Calculated properties

HSE06 gives AgNbSeS2 (Cmc2_1) (remark: doubtful: it includes the strain energy of another functional's geometry) a formation enthalpy of -0.7 eV/atom.

r2SCAN+SOC gives LaY2In (I-4m2) (remark: doubtful: it includes the strain energy of another functional's geometry) a formation enthalpy of -0.3 eV/atom.

MACE-MPA-0 (machine-learned potential) gives ordered Hf1.5Ti0.5Pt3 (Amm2) a formation enthalpy of -1.1 eV/atom.

TM predicts that Zr3S2Se4 (C2/m) (remark: doubtful: it includes the strain energy of another functional's geometry) has a formation enthalpy of -1.5 eV/atom.

rVV10 gives a sheet of InGaSe3 (C2/m) (1 layer) a formation enthalpy of -0.4 eV/atom.

LAK predicts that Ge3Si4C3 (Cm) (remark: doubtful: it includes the strain energy of another functional's geometry) has a formation enthalpy of 0.3 eV/atom.

PBEsol gives MgGa2 (P6_3/mmc) a formation enthalpy of -0.1 eV/atom. In experiments on MgGa2 (phase not stated), the formation enthalpy is -0.09575 eV/atom (derived from measured fusion and liquid mixing enthalpies, fusion and mixing calorimetry).

BEEF-vdW gives Fr3RbCuAg3 (Fmmm) (remark: doubtful: it includes the strain energy of another functional's geometry) a formation enthalpy of 0.1 eV/atom.